Calculated properties

At the HSE06@PBE level, a sheet of ordered GaSe0.5S0.5 (space group P-3m1) (2L) shows an ionization energy of 6.24 eV.
According to DFT-PBE, the (11-20) surface of Al2NP (space group P3m1) (15.7 Å thick film) has an ionization energy of 4.94 eV.
At the PBE+D3(BJ) level, the (11-20) surface of ordered Ga0.25Al0.75P0.25As0.75 (space group R3m) (4.0 Å thick film) shows an ionization energy of 5.49 eV.
At the PBE+D3(BJ) level, a sheet of BiSbTe3 (space group P2/m) (2L) shows an ionization energy of 4.80 eV.